First-principles data

Compound & Functional & Result \\
\hline
Nb$_3$Te (111)/cubic HfO$_2$ (111) & r2SCAN+rVV10 & shortest film–substrate distance 2.11 Å; interfacial dipole energy 0.09 eV \\
NiSi$_2$ (110)/rhombohedral LaAlO$_3$ (10$\bar{1}$4) & r2SCAN+rVV10 & shortest film–substrate distance 1.68 Å; interfacial dipole energy 0.85 eV \\
I4/mmm TiAl3(112) on I4/mmm Ba4As2O(001) & r2SCAN+rVV10 & shortest film–substrate distance 2.77 Å; interfacial dipole energy 2.02 eV \\
FePt (101)/SrMg$_2$As$_2$ (10$\bar{1}$1) & r2SCAN+rVV10 & shortest film–substrate distance 2.60 Å; interfacial dipole energy 1.92 eV \\
BaAg$_2$ (112)/Rh$_2$S$_3$ (010) & r2SCAN+rVV10 & shortest film–substrate distance 2.56 Å; interfacial dipole energy -2.88 eV \\
Pd$_4$Se (100)/CsO (011) & r2SCAN+rVV10 & shortest film–substrate distance 2.17 Å; interfacial dipole energy 3.30 eV \\
Mo$_2$N (100)/B$_6$O (10$\bar{1}$1) & r2SCAN+rVV10 & shortest film–substrate distance 1.52 Å; interfacial dipole energy -1.56 eV \\
TiSi$_2$ (001) (Fddd)/AlF$_3$ (0001) & r2SCAN+rVV10 & shortest film–substrate distance 2.04 Å; interfacial dipole energy -2.81 eV \\
hexagonal C (0001)/PbSb$_2$O$_6$ (11$\bar{2}$0) & r2SCAN+rVV10 & shortest film–substrate distance 2.90 Å; interfacial dipole energy -0.35 eV \\
Pd (100)/Ba$_2$ZrS$_4$ (001) & r2SCAN+rVV10 & shortest film–substrate distance 2.25 Å; interfacial dipole energy 1.89 eV \\
Ta$_2$N (11$\bar{2}$$\bar{1}$)/SnSe (111) (Cmcm) & r2SCAN+rVV10 & shortest film–substrate distance 2.42 Å; interfacial dipole energy 0.29 eV \\
La$_{10}$Si$_8$O$_3$ (10$\bar{1}$0)/SrNb$_2$O$_6$ (101) & r2SCAN+rVV10 & shortest film–substrate distance 2.03 Å; interfacial dipole energy -1.65 eV \\
TaB (010)/cubic CdS (110) & r2SCAN+rVV10 & shortest film–substrate distance 2.34 Å; interfacial dipole energy -0.47 eV \\
BaAg$_5$ (0001)/InGaAs$_2$ (100) [zincblende (110)] & r2SCAN+rVV10 & shortest film–substrate distance 2.73 Å; interfacial dipole energy -1.38 eV \\
ZrC (100)/LaOF (001) & r2SCAN+rVV10 & shortest film–substrate distance 2.19 Å; interfacial dipole energy 0.02 eV \\
Cmcm ZrSi2(001) on P42/mnm TiO2(100) & r2SCAN+rVV10 & shortest film–substrate distance 1.73 Å; interfacial dipole energy -1.09 eV \\
P21/m MoTe2(001) on P-3m1 HfS2(0001) & r2SCAN+rVV10 & shortest film–substrate distance 3.66 Å; interfacial dipole energy -0.49 eV \\
Ti$_2$AlN (0001)/MgSb$_2$O$_6$ (101) & r2SCAN+rVV10 & shortest film–substrate distance 1.90 Å; interfacial dipole energy -0.23 eV \\
ZrNi$_3$ (0001)/HfSe$_3$ (001) & r2SCAN+rVV10 & shortest film–substrate distance 2.32 Å; interfacial dipole energy -0.12 eV \\
YbHg (100)/SrMoO$_4$ (001) & r2SCAN+rVV10 & shortest film–substrate distance 2.24 Å; interfacial dipole energy -0.48 eV \\
Mo$_2$B (101)/cubic ZnS (110) & r2SCAN+rVV10 & shortest film–substrate distance 2.12 Å; interfacial dipole energy -0.62 eV \\
ScPt (110)/Zr$_3$GeO$_8$ (101) & r2SCAN+rVV10 & shortest film–substrate distance 1.99 Å; interfacial dipole energy 0.93 eV \\
CoSi$_2$ (110)/orthorhombic perovskite BaTiO$_3$ (100) & r2SCAN+rVV10 & shortest film–substrate distance 1.72 Å; interfacial dipole energy 0.73 eV \\
Nb(110) grown on BaNiO3(11-20) & r2SCAN+rVV10 & shortest film–substrate distance 2.04 Å; interfacial dipole energy 0.37 eV \\
P6/mmm TiB2(10-11) on F-43m GaSb(110) & r2SCAN+rVV10 & shortest film–substrate distance 2.08 Å; interfacial dipole energy 0.29 eV \\
P2/c MgWO4(110) on Fd-3m C(110) & r2SCAN+rVV10 & shortest film–substrate distance 1.48 Å \\
AlAs (100)/ZnGeAs$_2$ (100), coincidence cell 3 & r2SCAN+rVV10 & shortest cross-interface distance d$_{min}$ 2.40 Å \\
WC (10$\bar{1}$0)/Cu$_3$TaTe$_4$ (110) & r2SCAN+rVV10 & shortest film–substrate distance 2.02 Å; interfacial dipole energy 1.17 eV \\
Co$_2$MnSi (111)/TiS$_2$ (0001) & r2SCAN+rVV10 & shortest film–substrate distance 2.04 Å; interfacial dipole energy -1.96 eV \\
Pm-3m VRh3(110) on F-43m HoNiSb(110) & r2SCAN+rVV10 & shortest film–substrate distance 2.39 Å; interfacial dipole energy 0.41 eV \\
ScAs (100)/TmNiSb (100) & r2SCAN+rVV10 & shortest film–substrate distance 2.44 Å; interfacial dipole energy 0.54 eV \\
ZrSi$_2$ (021)/AlInP$_2$ (112) [zincblende (110)] & r2SCAN+rVV10 & shortest film–substrate distance 2.18 Å; interfacial dipole energy 0.50 eV \\